When Si on Al's site next to Zr on Al's site in α-Al2O3 (R-3c) (in its lowest form at each charge) is calculated with DFT (r2SCAN) (remark: not checked against measurements), the transition level ε(0/-2) measured from the VBM is 6.58 eV, the dε(0/-2)/dP, referenced to the VBM is 30 meV/GPa and the pressure coefficient of the depth of the (0/-2) charge transition level below the conduction band edge is 19 meV/GPa.
When a Ti-on-Hf substitution in ferroelectric orthorhombic HfO₂ (charge +1, spin 1/2, about C1 symmetry, nucleus: Ti with 7 O at 1.89 to 2.26 Å, part of the defect, 2.14 Å from the atom with the most spin) is calculated with DD-PBE0 on HSE06 geometries (remark: transition-metal guests' couplings missed their lab check; a lower, rearranged state exists; much of the isotropic part may be the PAW potential's error; the electron may be partly the host's own; the orbital term is left out, and may be large), the A_iso(⁴⁷Ti) is 3.34 MHz.
We ran r2SCAN+rVV10 on Ti-alloyed polar Pca2₁ Hf₀.₅Zr₀.₅O₂ with Ti on 12.5% of cation sites (-2% biaxial strain relative to the polar phase's (001) plane, lowest-energy orientation for this phase, one Hf₁₄Zr₁₄Ti₄O₆₄ SQS cell) (remark: not checked against measurements) and found that its energy relative to the polar orthorhombic Pca2_1 film is -17.1 meV per formula unit.
When the reaction O-H* + Hf(NMe2)4 → O-Hf(NMe2)3* + HNMe2 (first ligand exchange) on GaAs(110) with OH on every surface Ga and H on every surface As, one per atom (1.35 nm² supercell) is calculated with HSE06-D3(BJ)//r2SCAN+rVV10 (remark: r2SCAN+rVV10 missed its lab check on barriers; a barrierless path may exist; a lower path may exist; a more strongly bound state lies off this path), the ΔE‡ (from the adsorbed state) is 0.04 eV.
We ran DFT (r2SCAN) on a-In-Ti-O (In:Ti = 5:1) containing an H_i defect (charge state -1, H forms a hydroxyl on an O with two In neighbours (2.17, 2.24 Å), nearest other O 1.55 Å from H) (remark: a learned potential made the glass; this method's wavenumbers just missed their lab check) and found that its harmonic wavenumber of the O–H stretching mode is 3063 cm-1, its O–H distance is 0.994 Å and its H Bader charge is 0.61 e.
We ran HSE06 on r2SCAN geometries on an O atom (bonded to 1 In and 3 Zn; 3.45 Å from the defect) at an O vacancy holding one H (charge +1; as H on metal; the missing O was bonded to 3 In; nearest metals In at 2.1 Å, In at 2.3 Å, In at 2.5 Å, Zn at 3.4 Å and In at 3.5 Å) in a-InGaZnO (In:Ga:Zn = 5:1:6) (remark: such values missed their lab check; a learned potential made the glass) and found that its nuclear quadrupole coupling constant C_Q of ¹⁷O is -2.68 MHz.
When the gas-phase abstraction Ir(acac)3 + H → Ir(CH3C(O)CHC(CH2)O)(acac)2 + H2 (acac: acetylacetonate) is calculated with ωB97M-V//ωB97X-D3(BJ) (remark: this method missed its lab check on activation energies), the H(TS) − H(separated reactants) at 298 K on the doublet (S = 1/2) surface is 29.0 kJ/mol.
We ran PBEsol on r2SCAN geometries on the recoil ejection of Zn from the surface of ZnO(101̄0) (wurtzite), bare then modified, O ⟶ 2 F at 0.7 nm⁻² (outward normal recoil of Zn (2 Zn-O, 2 Zn-F surface bonds, depth 1.36 Å below the top atom), cell area 1.34 nm², 0 K) (remark: not checked against measurements) and found that its energy required to fully detach neutral Zn without re-optimisation of any atomic positions is 7.13 eV.
We ran r2SCAN+rVV10 on the reaction La-O + NH3 → La-NH2 + H-O of one molecule with one La-O bond in glassy La₂Hf₂O₇ (reacting La–O bond of 2.43 Å, one selected for a low-lying TS, attacked La 5-fold coordinated by O, leaving O with 1 Hf and 2 La neighbours at 118° and 129° to the bond, product state) (remark: a learned potential made the glass; other bonds change too; the attacked bond doesn't fully break) and found that its distance between the attacked La and the leaving O is 2.68 Å, its distance from the molecule-derived N to the attacked La site is 2.69 Å, its r(N_mol···H_transferred) is 2.14 Å and its leaving O–transferred H separation is 0.98 Å.
We ran DFT (r2SCAN) on Be on Ga's site next to Fe on Ga's site in beta-Ga2O3 (C2/m) (in its lowest form at each charge) (remark: the supercell may bias an open shell's anisotropy; not checked against measurements) and found that its gradient of formation energy against tensile biaxial strain, (001) plane, charge -1, p-type limit (EF at VBM) is 73 meV/% and its strain derivative of the defect formation energy under uniaxial tension along [100], charge state -1, Fermi level at the VBM is 0 meV/%.
When a pair made of a Si-on-C antisite defect and a Ti-on-Si substitution in 4H-SiC (P6₃mc) (4H polytype, charge +1, spin 1/2, on the quasi-cubic site of C and the quasi-cubic site of Si, about C3v symmetry, nucleus: Si with 4 C at 1.84 to 1.98 Å and 1 Ti at 2.57 Å, 4.62 Å from the atom with the most spin, mean of 3 alike) is calculated with hybrid DFT (HSE06) (remark: the isotropic part lacks core polarization), the weakest principal silicon-29 hyperfine coupling is 0.75 MHz, the ²⁹Si A-tensor principal component of second-largest magnitude is 1.00 MHz and the ²⁹Si principal hyperfine coupling constant of largest magnitude is -9.07 MHz.
When an O atom (bonded to 2 In, 1 Ga and 1 Zn; 2.90 Å from the defect) at an O vacancy holding one H (charge -1; as H on metal; the missing O was bonded to 3 In and 1 Ga; nearest metals Ga at 2.0 Å, In at 2.3 Å, In at 2.3 Å, In at 2.4 Å and Ga at 2.8 Å) in a-InGaZnO (In:Ga:Zn = 2:3:1) is calculated with HSE06 on r2SCAN geometries (remark: such values missed their lab check; a learned potential made the glass; it may ionize in a larger cell; metals trap two of the electrons, and in HSE06 such forms are almost never as stable as charge +1; includes a lasting rearrangement of the glass), the nuclear quadrupole coupling constant C_Q of ¹⁷O is 3.59 MHz.
When a surface N atom (bonded to 3 Ga, and to Ga of the adsorbate; level with the adsorbate-free surface's top heavy atom; one of 2 alike) beside reacted GaMe3 (split into CH3Ga (on Ga and N) and 2 × CH3 (on Ga)) on clean GaN(101̄0) (at a coverage of 1.01/nm²) is calculated with PBEsol ΔSCF on r2SCAN+rVV10 geometries (remark: its lab check passed, but had no case like this; other products may be lower), the N 1s core ionization energy (relative to the vacuum level of the surface with no adsorbate, calibrated using one experimental peak) is 402.01 eV and the XPS chemical shift of N 1s from the substrate component is -0.07 eV.
We ran hybrid DFT (HSE06) on W on In's site next to interstitial O in InGaZnO4 (P2/m) (with its cations ordered, on the In site with 6 O neighbours at a mean 2.19 Å, net spin 1 μB at charge +2 and 0 μB at charge +1, in a metastable form at charge +1) (remark: one charge is never the lowest (negative U)) and found that its offset ΔQ of the potential energy curve minima for charge states +2 and +1 is 4.53 amu^½ Å and its largest atomic displacement between the +2 and +1 charge states is 0.25 Å.
When a Cd-on-Si substitution in quartz (SiO₂) (P3₂21) (charge -1, spin 1/2, about C1 symmetry, nucleus: Si with 4 O at 1.60 to 1.62 Å, 3.51 Å from the atom with the most spin) is calculated with hybrid DFT (HSE06) (remark: the isotropic part lacks core polarization), the ²⁹Si isotropic hyperfine coupling constant is 2.04 MHz and the b(²⁹Si) (A∥ = a + 2b) is -0.40 MHz.
We ran r2SCAN on HSE06 geometries on an Os-on-Ti substitution in rutile (TiO₂) (charge +1, spin 3/2, about D2h symmetry, nucleus: O with 1 Os at 1.94 Å and 2 Ti at 2.00 to 2.01 Å, 1.94 Å from the atom with the most spin, mean of 4 alike) (remark: in a test radical the isotropic part was over 25% off the all-electron value) and found that its isotropic ¹⁷O HFCC is -6.06 MHz and its ¹⁷O anisotropic hfi parameter (A∥ − a)/2 is 3.81 MHz.
We ran HSE06-D3(BJ)//r2SCAN+rVV10 with a ωB97M-V cluster correction on the reaction GeH3SiH3(g) → GeH2SiH3* + H* (dissociative adsorption) at the two atoms of one dimer (bare Si and bare Si) on otherwise H-terminated Si(001)-(2×1) (cell area 2.36 nm²) (remark: r2SCAN+rVV10 missed its lab check on barriers) and found that its intrinsic activation energy (adsorbed state to transition state) is 0.32 eV, its energy of the transition state with respect to the infinitely separated reactants is -0.28 eV, its Ea,rev is 2.52 eV and its effective barrier (largest climb from any state to a later one along the reaction path) is 0.32 eV.
We ran TASK on N on O's site near the interface of amorphous Al2O3 on amorphous InGa3Zn2O8 (6.3 Å into the amorphous InGa3Zn2O8 from interface 1) (remark: one site in one model; includes a wider rearrangement of the stack; an unsure charge correction; the same calculation in HSE06 missed its lab check) and found that its (+5/+4) charge transition level above the VBM of amorphous InGa₃Zn₂O₈ is 1.10 eV.
When a Ga atom (with a share of the trapped electrons; neighbours O at 1.82, 1.95 and 2.02 Å; nearest metal Ga at 2.49 Å; 2.31 Å from the defect) at an O vacancy holding one H (charge -1; as H on metal; the missing O was bonded to 2 In and 2 Ga; nearest metals In at 1.9 Å, Ga at 2.1 Å, In at 2.2 Å, Ga at 2.3 Å and Ga at 3.4 Å) in amorphous In-Ga oxide (In:Ga = 2:1) is calculated with LAK on r2SCAN geometries (remark: such values missed their lab check; a learned potential made the glass; it may ionize in a larger cell; metals trap two of the electrons, and in HSE06 such forms are almost never as stable as charge +1; includes a lasting rearrangement of the glass; the sign means little, as η is near 1), the ⁷¹Ga C_Q is 26.7 MHz and the asymmetry parameter η of the electric field gradient tensor is 0.95.
We ran r2SCAN+rVV10//rev-vdW-DF2 on MoBr₄(g) + 3/2 H₂(g) → Mo(s) + 1/2 Br₂(g) + 3 HBr(g) (remark: this method missed its lab check, putting depositions too far uphill) and found that its electronic energy change of the reaction, ΔE is 1.75 eV, its Gibbs free energy change at 200 °C for gaseous reactants and products each at 1 bar is 1.14 eV, its Gibbs free energy change at 300 °C for gaseous reactants and products each at 1 bar is 1.02 eV and its Gibbs free energy change at 400 °C for gaseous reactants and products each at 1 bar is 0.91 eV.
We ran r2SCAN+rVV10 on CoCp2 adsorbed on hydroxylated bixbyite In2O3(111), with 3.4 bridging OH per nm² (molecular adsorption, coverage 0.56 nm⁻²) (remark: the gap nearly closes, so it's sensitive to the cell and method) and found that its q_ads (Bader, net) is 0.43 e, its E_vac(after adsorption) − E_vac(before adsorption) is -0.92 eV and its absolute Hirshfeld spin moment of the adsorbate is 0.51 μ_B.
When one impact of a neutral 35 eV Ar atom on 1L-WS₂ (θ = 0°, impact point 0.1 Å from the topmost atom, S, trajectory 0.10 Å from top-level S and 1.73 Å from W lying 1.6 Å beneath the top, T = 0 K) is calculated with PBEsol on r2SCAN geometries (remark: not checked against measurements; one trajectory, not a mean), the reaction energy for initial slab + free projectile → relaxed slab + outgoing species at rest is 12.84 eV.
We ran PBEsol on r2SCAN geometries on Pd substituting for Zr in amorphous Zr₄₁Si₁₁N₄₈ (site-averaged) (remark: not checked against measurements; a learned potential made the glass; some hops differ from the host atom's; some hops don't start from their lowest state; sites were chosen for an easy hop of the host's atom) and found that its solute–vacancy binding energy for an adjacent Zr vacancy (positive = attraction) is -0.78 eV.
We ran rev-vdW-DF2 on SiI₃OCH₃* scission to SiI₂OCH₃* + I* on Si-terminated ZrSi₂ (021) (axis convention c < a < b) (remark: this method missed its lab check) and found that its activation energy from the adsorbed reactant is 0.01 eV and its transition-state energy referenced to the vapor-phase reactant is -0.86 eV.
We ran DFT (r2SCAN) on an added sulfur atom in amorphous Ta₃₆Si₁₄N₅₀ (averaged over supercells, no ZPE correction) (remark: not checked against measurements; a cell of the glass isn't fully settled; the settled glass's own saddles weren't calculated, which makes the barrier unsure; a most stable site has a host atom moved to another place, and a lower one may have been missed; leaves out a cell with no converged saddle; for H in metallic glasses such barriers are mostly above the measured ones; a learned potential made the glass) and found that its activation energy for diffusion is 3.72 eV.
We ran DFT (r2SCAN) on an In atom (bonded to 5 O and 1 H; to 5 O without the defect; 1.89 Å from the defect) at an O vacancy with one H 3.2 Å away (charge -1; as H on metal; the missing O was bonded to 4 In; the metals nearest to the vacant site are In at 1.8 Å, In at 1.8 Å, In at 2.4 Å, In at 3.8 Å and In at 3.8 Å) in amorphous In-Ga oxide (In:Ga = 3:1) (remark: not checked against measurements; a learned potential made the glass; metals trap two of the electrons, and in HSE06 such forms are almost never as stable as charge +1; without the cell's charged background, about 0.2 eV higher per unit of positive charge; with the core hole its sign may differ) and found that its In 1s BE shift (initial state only) vs. mean In BE of the defect-free film is 0.08 eV and its In 1s BE shift (initial state only, same atom, defective minus pristine) is 0.03 eV.
When the wet-etch step in which the Ge-O bond of the SiGe oxide model Ge(OH)₃-OSiH₃ is acid-hydrolyzed with aqueous H₃O⁺ (associative pathway, 6 additional explicit waters, etchant concentration 1 mol/L) is calculated with ωB97M-V/C-PCM//B3LYP-D4 (remark: this method missed its lab check; in ωB97M-V/SMD it lies below a neighboring minimum, so is no barrier from that side; probably too high, as the hydronium must stay beside the bond), the free energy of the second transition state (2 hydrogen transfers) with respect to the isolated reactants at 25 °C is 46.3 kJ/mol.
We ran HSE06 on r2SCAN geometries on wurtzite CdSe, space group P6₃mc (No. 186), doped with Al at 2.78% of the Cd sites (4.9×10^20 cm^-3) (neutral dopants in a periodic supercell, lattice constants fixed at the undoped r2SCAN+rVV10 values, without SOC) (remark: this method missed its lab check) and found that its c-axis electron conductivity mass of the pristine host under equivalent rigid-band n-type doping is 0.294 m₀ and its Drude effective mass transverse to the c axis of the dopant-free host with the same number of electrons in rigid bands is 0.326 m₀.
When a Ga vacancy near the interface of Si₃N₄ on the polar faces of Al₀.₂₅Ga₀.₇₅N (3.9 Å into the Al0.25Ga0.75N from interface 2, the N face, (000-1), of Al0.25Ga0.75N against Si3N4, at a site bonded to 4 N, Fermi level at the VBM of Al0.25Ga0.75N, against α-Ga) is calculated with HISS (remark: one site in one model; a hybrid's energy for a metal is a doubtful reference; not checked against measurements), the defect formation energy in charge state +1 is 6.10 eV and the defect formation energy in charge state 0 is 7.63 eV.
When the reaction Rh(hfac)(CO)* → Rh(hfac)* + CO* on Rh(100) (hfac: hexafluoroacetylacetonate) is calculated with r2SCAN+rVV10//rev-vdW-DF2 (remark: the same calculation in rev-vdW-DF2 missed its lab check), the activation energy from the adsorbed reactant is 0.43 eV.
When a Zn atom (bonded to 4 O; 2.82 Å from the defect) at interstitial H (charge -1; as H on metal; nearest metals Ga at 1.7 Å, Zn at 2.2 Å, In at 2.2 Å, Zn at 2.8 Å and In at 3.1 Å) in a-InGaZnO (In:Ga:Zn = 1:1:2) is calculated with HSE06 on r2SCAN geometries (remark: such values missed their lab check; a learned potential made the glass; usually not the lowest form at this charge), the ⁶⁷Zn quadrupole coupling constant (C_Q) is 13.4 MHz.
We ran DD-PBE0 on HSE06 geometries on an Y-on-Zr substitution in zircon (ZrSiO₄) (charge 0, spin 1/2, about C1 symmetry, nucleus: Zr with 8 O at 2.06 to 2.31 Å, 2.13 Å from the atom with the most spin) (remark: the defect's images may have set the spin's place; the isotropic part lacks core polarization) and found that its ⁹¹Zr dipolar hyperfine term T (A∥ = a_iso + 2T) is 0.54 MHz.